DFT results

Q: What does r2SCAN give for Fe on P's site in MoP [P-6m2] (remark: not checked against measurements)?
A: The solution energy of Fe relative to bulk Fe and bulk P is 3.16 eV.

Q: What does r2SCAN+rVV10 give for one N2 molecule in a-CaMgSi2O6 (at one cell's lowest site, centred 2.45 Å from the nearest atom of the undisturbed glass, closest contact N to O 2.63 Å) (remark: not checked against measurements; a learned potential made the glass)?
A: The solution energy (relative to the free gas, negative if bound) is 0.13 eV and the ZPE correction to the solution energy is 0.05 eV.

Q: What does optB86b-vdW on r2SCAN geometries give for Ge at the Hf position (Ge_Hf) in HfC (hafnium carbide) [No. 225] (rich limits set by the pure elements or spontaneous vacancies, ignoring other compounds) (remark: not checked against measurements)?
A: The heat of solution of bulk germanium at the Hf-rich limit is 5.93 eV and the heat of solution of bulk germanium at the C-rich limit is 4.51 eV.

Q: What does rev-vdW-DF2 on r2SCAN+rVV10 geometries give for one Xe atom in H-containing amorphous SiBCN (8 at.% H, simulated as Si28B24N54C8H10) (at one cell's lowest site, centred 3.05 Å from the nearest atom of the undisturbed glass, closest contact Xe to N 3.22 Å) (remark: not checked against measurements; the glass is a bond-switching model; bonds of the glass change; counted from a lower form of the glass)?
A: The solution energy (relative to the free gas, negative if bound) is -0.15 eV.

Task: estimate the optB86b-vdW on r2SCAN geometries result for Mn at the Hf position (Mn_Hf) in HfB2 (hafnium boride) [No. 191] (remark: not checked against measurements; may not be converged with the cell's size).
Answer: solution energy of Mn relative to bulk Mn and bulk Hf 3.33 eV

Task: estimate the HSE06 on r2SCAN geometries result for an excess Ir atom in non-crystalline TiSi2O6 (charge +2, Fermi level at mid-gap, mean over cells' lowest sites) (remark: not checked against measurements; a learned potential made the glass; the glass settled further in some cells).
Answer: solution energy relative to a free Ir atom -3.26 eV

Task: estimate the r2SCAN result for an interstitial P atom (P_i) in intermetallic TiAl3 [No. 139] (most stable site, P next to 5 Al and 4 Ti, host Al displaced off the lattice sites, P taken from P2 gas) (remark: not checked against measurements).
Answer: energy of solution ΔE_sol (ZPE not included) 0.47 eV and ZPE-corrected solution energy 0.50 eV

Q: What does r2SCAN+rVV10 on r2SCAN geometries give for an excess Ag atom in non-crystalline Si4O5N2 (charge -1, Fermi level at mid-gap, mean over cells' lowest sites) (remark: not checked against measurements; a learned potential made the glass)?
A: The incorporation energy with respect to bulk Ag is 2.14 eV and the solution energy relative to a free Ag atom is -1.03 eV.

Q: What does PBE0-D3(BJ) on r2SCAN+rVV10 geometries give for one He atom in a-GeSe2 (at one cell's lowest site, centred 3.35 Å from the nearest atom of the undisturbed glass, closest contact He to Se 3.37 Å) (remark: not checked against measurements; a learned potential made the glass)?
A: The solution energy (relative to the free gas, negative if bound) is -0.03 eV.

Task: estimate the optB86b-vdW on r2SCAN geometries result for Co on Au's site in AuAl2 [Fm-3m] (rich limits set by the pure elements or spontaneous vacancies, ignoring other compounds) (remark: not checked against measurements).
Answer: heat of solution of bulk cobalt at the Au-rich limit 0.10 eV and heat of solution of bulk cobalt at the Al-rich limit -1.22 eV

Task: estimate the r2SCAN+rVV10 result for one N2 molecule in a-WO3 (at one cell's lowest site, centred 2.98 Å from the nearest atom of the undisturbed glass, closest contact N to O 2.84 Å) (remark: not checked against measurements; a learned potential made the glass; its cells are open ones, with large voids).
Answer: solution energy (relative to the free gas, negative if bound) -0.33 eV and ZPE correction to the solution energy 0.03 eV

Q: What does RPBE on r2SCAN geometries give for Ti at the Si position (Ti_Si) in NiSi2 (nickel silicide) [No. 225] (remark: not checked against measurements)?
A: The solution energy of Ti relative to bulk Ti and bulk Si is -0.56 eV.

Task: estimate the optB86b-vdW on r2SCAN geometries result for Zn at the vanadium position (Zn_V) in V2N (vanadium nitride) [No. 162] (remark: not checked against measurements).
Answer: solution energy of Zn relative to bulk Zn and bulk V 2.68 eV

Q: What does optB86b-vdW on r2SCAN geometries give for Fe at the Si position (Fe_Si) in Pd2Si (palladium silicide) [No. 189] (the lowest of the inequivalent sites, rich limits set by the pure elements or spontaneous vacancies, ignoring other compounds) (remark: not checked against measurements)?
A: The heat of solution of bulk iron at the Pd-rich limit is 0.17 eV and the heat of solution of bulk iron at the Si-rich limit is 2.19 eV.

Task: estimate the RPBE on r2SCAN geometries result for Pd at the Co position (Pd_Co) in CoSi2 (cobalt silicide) [No. 225] (rich limits set by the pure elements or spontaneous vacancies, ignoring other compounds) (remark: not checked against measurements).
Answer: heat of solution of bulk palladium at the Co-rich limit 0.61 eV and heat of solution of bulk palladium at the Si-rich limit -0.63 eV

Q: What does r2SCAN give for Rh at the Ir position (Rh_Ir) in IrSi (iridium silicide) [No. 62] (remark: not checked against measurements)?
A: The solution energy of Rh relative to bulk Rh and bulk Ir is -0.29 eV.

Task: estimate the PBEsol on r2SCAN geometries result for amorphous SiO2 (densified) containing one interstitial Ir atom (charge +3, Fermi level at mid-gap, mean over cells' lowest sites) (remark: not checked against measurements; the glass is a bond-switching model).
Answer: incorporation energy with respect to bulk Ir 10.05 eV and solution energy relative to a free Ir atom 1.68 eV

Task: estimate the r2SCAN result for Zn on Ta's site in Ta2C [P-3m1] (remark: not checked against measurements).
Answer: solution energy of Zn relative to bulk Zn and bulk Ta 2.98 eV

Q: What does r2SCAN give for interstitial Os in Ti2AlN [P63/mmc] (remark: not checked against measurements)?
A: The heat of solution of Os from bulk osmium is 1.81 eV.

Q: What does RPBE on r2SCAN geometries give for interstitial Au in TaB2 [P6/mmm] (remark: not checked against measurements; it pushes an atom of B off its site)?
A: The heat of solution of Au from bulk gold is 8.51 eV.

Q: What does r2SCAN give for N trapped at a vacancy of Ta in TaSi2 [P6222] (N next to 4 Si, including the vacancy's formation, N taken from N2 gas, removed Ta referred to the pure element) (remark: not checked against measurements)?
A: The energy of solution ΔE_sol (ZPE not included) is 4.16 eV and the ZPE-corrected solution energy is 4.18 eV.

Task: estimate the r2SCAN+rVV10 on r2SCAN geometries result for an excess Mo atom in non-crystalline Ge2As3Se5 (charge +2, Fermi level at mid-gap, mean over cells' lowest sites) (remark: not checked against measurements; a learned potential made the glass; the guest binds to a flaw of the glass in some cells).
Answer: incorporation energy with respect to bulk Mo 1.35 eV and solution energy relative to a free Mo atom -4.64 eV

Q: What does RPBE on r2SCAN geometries give for Sc on Al's site in Ru2Al3 [I4/mmm] (the lowest of the inequivalent sites) (remark: not checked against measurements)?
A: The solution energy of Sc relative to bulk Sc and bulk Al is 0.09 eV.

Task: estimate the RPBE on r2SCAN geometries result for Ni at the Si position (Ni_Si) in TiSi (titanium silicide) [No. 62] (remark: not checked against measurements).
Answer: solution energy of Ni relative to bulk Ni and bulk Si 0.72 eV

Task: estimate the r2SCAN on r2SCAN+rVV10 geometries result for one Ne atom in a-MgSiO3 (at one cell's lowest site, centred 2.51 Å from the nearest atom of the undisturbed glass, closest contact Ne to O 2.68 Å) (remark: not checked against measurements; a learned potential made the glass).
Answer: solution energy (relative to the free gas, negative if bound) 0.08 eV

Task: estimate the PBEsol on r2SCAN geometries result for Ta on Zr's site in ZrB2 [P6/mmm] (rich limits set by the pure elements or spontaneous vacancies, ignoring other compounds) (remark: not checked against measurements; may not be converged with the cell's size).
Answer: heat of solution of bulk tantalum at the Zr-rich limit 0.90 eV and heat of solution of bulk tantalum at the B-rich limit -2.34 eV

Task: estimate the DD-PBE0 on r2SCAN geometries result for a single Sb impurity in hydrogenated a-SiC with 42% H (charge 0, mean over cells' lowest sites) (remark: not checked against measurements; the glass is a bond-switching model).
Answer: solution energy relative to a free Sb atom -0.55 eV

Task: estimate the PBE0-D3(BJ) on r2SCAN+rVV10 geometries result for one H2O molecule in a-GeO2 (at one cell's lowest site, centred 2.35 Å from the nearest atom of the undisturbed glass, closest contact H to O 1.74 Å) (remark: not checked against measurements; a learned potential made the glass).
Answer: solution energy (relative to the free gas, negative if bound) -0.74 eV

Q: What does r2SCAN give for Si at the Nb position (Si_Nb) in intermetallic NbAl3 [No. 139] (rich limits set by the pure elements or spontaneous vacancies, ignoring other compounds) (remark: not checked against measurements)?
A: The heat of solution of bulk silicon at the Nb-rich limit is 4.51 eV and the heat of solution of bulk silicon at the Al-rich limit is 2.58 eV.

Q: What does optB86b-vdW on r2SCAN geometries give for Fe at the Mo position (Fe_Mo) in Mo2C (molybdenum carbide) [No. 60] (remark: not checked against measurements)?
A: The solution energy of Fe relative to bulk Fe and bulk Mo is 0.89 eV.

Q: What does r2SCAN give for an interstitial vanadium atom in NbSi2 (niobium silicide) [No. 180] (remark: not checked against measurements)?
A: The heat of solution of V from bulk vanadium is 3.31 eV.

Q: What does r2SCAN give for an interstitial Fe atom (Fe_i) in Ti2AlC (titanium aluminum carbide) [No. 194] (remark: not checked against measurements)?
A: The heat of solution of Fe from bulk iron is 1.40 eV.